Simulation summary

We ran HSE06 on wurtzite MgSe (P63mc, no. 186) and found that its calculated smallest valence-to-conduction band separation at the same k-point is 3.64 eV and its calculated band-gap energy (incl. SOC) is 3.52 eV. Experimentally, MgSe (zinc blende, F-43m) has a band gap of 4.05 eV (300 K). Experimentally, MgSe (zincblende, F-43m) has a band gap of 4.0 eV.